{"formula": "YNbO4", "sg": "P-4m2", "xc": "r2SCAN", "orientationally averaged effective hole mass (harmonic average) [m₀]": 1.407}
{"formula": "wurtzite InAs", "xc": "PBEsol", "bulk modulus B [GPa]": 57, "observed": "InAs (F-43m): bulk modulus 58 GPa (300 K)"}
{"formula": "MnFeTi4O8", "sg": "F-43m", "case": "+2% biaxial strain in the (001) plane, other dimensions held", "xc": "PBE", "remark": "doubtful", "net magnetic moment μ [μB per atom]": 0.40}
{"formula": "CdZnSSe", "sg": "Pmm2", "case": "(100) plane strained biaxially by +2.25%", "xc": "r2SCAN", "total energy per atom referenced to zero strain [meV atom⁻¹]": 8.324, "average in-plane stress (tensile positive) [GPa]": 2.454}
{"formula": "TaVMoSi6", "sg": "P2", "case": "at 6 GPa", "xc": "r2SCAN", "density of electronic states g(E) within roughly 0.2 eV on either side of the Fermi level [states/eV per atom]": 0.371}
{"formula": "CoCdB2", "sg": "Amm2", "xc": "PBEsol", "ΔEf [eV atom⁻¹]": 0.28}
{"formula": "Al5P2As3", "sg": "Cm", "xc": "PET-OMat-S (machine-learned potential)", "bulk modulus B [GPa]": 73}
{"formula": "ScSbSe2Te", "case": "free-standing 2D crystal", "xc": "PBE", "remark": "without LO-TO splitting", "maximum zone-center phonon frequency (no LO-TO splitting) [1/cm]": 246}
{"formula": "ScGe2SbS5", "sg": "P3m1", "xc": "r2SCAN", "remark": "doubtful", "conduction-band effective mass [m₀]": 0.85}
{"formula": "Ag2BiS3", "sg": "P2_1/c", "xc": "PBEsol", "mass density [g cm⁻³]": 6.186, "avg. NN distance rNN [angstrom]": 2.424, "lattice parameter a [angstrom]": 6.887, "b lattice parameter [angstrom]": 6.900, "c [angstrom]": 13.61, "angle between the a and c axes of the conventional cell [°]": 120.1}
{"formula": "EuPdPtAs2", "sg": "P4/nmm", "case": "(001) plane strained biaxially by -3%", "xc": "PBE", "remark": "doubtful: the k-mesh, or the interpolation on it, may be too coarse", "density of electronic states g(E) within roughly 0.2 eV on either side of the Fermi level [states/eV per atom]": 0.938, "spin polarisation of the electronic states near the Fermi level [%]": 59.69}
{"formula": "Sr4HgCdGe2", "sg": "R-3m", "case": "(11-20) plane strained biaxially by -2%", "xc": "PBE", "volume [Å^3/atom]": 30.4}